Calculated properties

DFT (r2SCAN) predicts that Sc2SiTe (Cmcm) has a shear modulus G of 39 GPa and an E-modulus of 92 GPa.
r²SCAN+rVV10 gives CaGe3Se4 (R3m) a shear modulus G of 22 GPa and an E-modulus of 57 GPa.
r²SCAN+rVV10 gives Ca3UO6 (R-3) a shear modulus G of 43 GPa and an E-modulus of 113 GPa.
r²SCAN+rVV10 predicts that Na2PtC2 (P-3m1) has a shear modulus G of 26 GPa and an E-modulus of 68 GPa.
r²SCAN+rVV10 predicts that CsNdCdTe3 (Cmcm) has a shear modulus G of 13 GPa and an E-modulus of 32 GPa.
DFT (r2SCAN) gives PbSn3O8 (Immm) a shear modulus G of 84 GPa and an E-modulus of 219 GPa.
r²SCAN+rVV10 gives AcIr2In2 (P4/nmm) a shear modulus G of 26 GPa and an E-modulus of 73 GPa.
DFT (r2SCAN) gives Ca2Rh2Al (Immm) a shear modulus G of 34 GPa and an E-modulus of 89 GPa.
r²SCAN+rVV10 predicts that AgCd2AlTe4 (I-4) has a shear modulus G of 15 GPa and an E-modulus of 40 GPa.
DFT (r2SCAN) gives Sr3CdO4 (Cmmm) a shear modulus G of 49 GPa and an E-modulus of 127 GPa.
r²SCAN+U predicts that MgNiP2O7 (C2) has a shear modulus G of 68 GPa and an E-modulus of 176 GPa.
DFT-PBEsol predicts that Zr3AlO (Pm-3m) has a shear modulus G of 15 GPa and an E-modulus of 42 GPa.
r²SCAN+rVV10 predicts that Li2Sr3Nb4O13 (I4/mmm) has a shear modulus G of 84 GPa and an E-modulus of 208 GPa.
r²SCAN+rVV10 predicts that Ga4GeS4 (Pa-3) has a shear modulus G of 34 GPa and an E-modulus of 82 GPa.
DFT (r2SCAN) predicts that Fe3Co (P4/mmm) has a shear modulus G of 106 GPa and an E-modulus of 270 GPa.
DFT (r2SCAN) predicts that Ag2MnSnS4 (Pmn21) has a shear modulus G of 14 GPa and an E-modulus of 40 GPa.